Computed values

With PBEsol, we obtain for rosiaite-type SrSb2O6(10-11) surface (film 14.0 angstroms in thickness) a calculated direct gap Eg,dir of 2.271 eV.

With PBE, we obtain for the (10-11) surface of trigonal Te in P3121 (14.8 Å film) a surface formation energy of 0.46 J m⁻².

Calculations on BaSrTi2O6 in Imm2 with PBE yield a volume per atom of 12.9 Å³/atom.

Calculations on Sn substituting for Bi (site 1 of 2) in GeBi2Sb2Te7 in P3m1 (1 in 6) with rev-vdW-DF2 yield a cell length a of 4.330 angstrom, a c of 23.70 angstrom, a mean distance between the dopant and its 6 nearest neighbours of 3.142 angstrom and a relative change in volume per atom of -0.753 %.

Calculations on a V_N⁰ center (next to 5 Sc and 1 Y) in YSc2N3 in C2/m (24-atom cell, μi = μi(pure element)) with LDA (remark: doubtful: it includes the strain energy of another functional's geometry) yield a defect formation energy of 3.76 eV.

With PBE+D3(BJ), we obtain for a Te_S center (site 2 of 3) in NbMoS3Se in P3m1 (1/12 substitution) a cell length a of 3.276 angstrom, a c of 12.24 angstrom, a mean distance between the dopant and its 3 nearest neighbours of 2.704 angstrom and a relative change in volume per atom of 2.513 %.

Calculations on a V_Fe⁰ center in Fe2CoNi in P4/mmm (32-atom cell, μi = μi(pure element)) with PBEsol yield a defect formation energy of 1.15 eV.

With LDA, we obtain for InAl2As3 in I-4m2 a cell length a of 4.084 angstrom, a c of 17.28 angstrom, a density of 4.534 g/cm³, a nearest-neighbor distance averaged over all atoms of 2.475 angstrom and a minimum interatomic distance of 2.450 angstrom.

With PBEsol, we obtain for TiAl3O6 in R3 a N(E) within ~0.4 eV of EF of 0.340 states/eV per atom, a spin polarization ratio near the Fermi energy of 97.63 % and a maximum local spin moment of 0.664 Bohr magnetons.

Calculations on In3Ga2P3As2(010) surface in Cm (film 6.2 angstroms in thickness) with PBE yield an E_vac − E_CBM of 4.55 eV.

Calculations on a Te_Br center in Al2Se2ClBr in Pmm2 ((001) biaxial strain ε∥ = -1.2% (ordered-cell indexing), 1 of 4 sublattice sites) with PBE+D3 (remark: doubtful: the moment doesn't fit the electron count, so bands are partly filled on this k-mesh) yield a total spin magnetic moment of the cell of 0.778 Bohr magnetons and a maximum local spin moment of 0.617 Bohr magnetons.

With r2SCAN, we obtain for a N_C center (next to 4 Si) in ordered Si0.5Ge0.5C in P-4m2 (1/16 substitution) a substitutional energy of 0.05 eV.

Calculations on alpha-cristobalite SiO2(001) surface (film 6.9 angstroms in thickness) with LDA yield an E_vac − E_CBM of 4.55 eV. As measured, SiO2 (phase not stated) has an electron affinity of 0.9 eV.

With HSE06@PBE, we obtain for Sn2S3Se in Pm a calculated direct gap Eg,dir of 1.787 eV.

With PBEsol, we obtain for AuCu2Al in Pmmm a cell length a of 2.893 angstrom, a length of lattice vector b of 3.473 angstrom, a c of 5.455 angstrom, a density of 10.63 g/cm³, a nearest-neighbor distance averaged over all atoms of 2.590 angstrom and a minimum interatomic distance of 2.539 angstrom.

Calculations on a H_i⁰ center in In2NAs in R3m (-2% biaxial strain in the (0001) plane of the ordered structure, 28-atom supercell, referenced to the pure elements) with PBE yield a defect formation energy of -0.12 eV.

With r2SCAN, we obtain for a V_Al⁰ center (6-fold site) in Pt2Al3 in P-3m1 (supercell of 45 atoms) a N(E) within ~0.4 eV of EF of 0.207 states/eV per atom.

Calculations on a C_N center in AlBN2 in P-4m2 (1/16 substitution) with vdW-DF-cx yield a calculated width of the largest electronic gap close to EF of 1.677 eV and a calculated energy of the lowest unoccupied state relative to the highest occupied state of 0.517 eV.

Calculations on a Hf_Ti⁰ center in Hf3Ti2Ga3 in P6_3/mcm (supercell of 32 atoms) with r2SCAN yield a N(E) within ~0.4 eV of EF of 0.626 states/eV per atom and a spin polarization ratio near the Fermi energy of -7.98 %.

With r2SCAN, we obtain for Si substituting for As in CaAs2O6 in P-31m (1 in 6) a total spin magnetic moment of the cell of 0.999 Bohr magnetons and a maximum local spin moment of 0.118 Bohr magnetons.

With PBE, we obtain for a neutral Se vacancy in CuGaSSe in Cc (under +0.75% of biaxial strain in the (001) plane ({001} on the underlying tetragonal axes), 32-atom cell, from the pure elements) a defect formation energy of 2.28 eV.

Calculations on LiAsSe2 in C2/m with optB86b-vdW (remark: doubtful: it includes the strain energy of another functional's geometry) yield a formation energy from the elements of -0.56 eV per atom.

Calculations on In4AlP3Sb2 in R3m with PET-MAD-S 1.6+D3(BJ) (machine-learned potential) (remark: without LO-TO splitting) yield a highest Γ-point phonon frequency of 418 cm⁻¹.

Calculations on Mg2Li3NiIn2 in P-4m2 with SevenNet-l3i5 (machine-learned potential) yield a VRH shear modulus G of 16.89 GPa, a Hill-averaged Young's modulus of 44.61 GPa, a highest Γ-point phonon frequency of the simulation cell of 383.6 cm⁻¹, an enthalpy of mixing ΔH_mix from the Fm-3m end members MgNi2In and MgLi2In of -15.34 meV per atom, a Poisson's ratio (Voigt–Reuss–Hill average) of 0.320 and a longitudinal sound speed in the polycrystalline material of 3.877 km/s.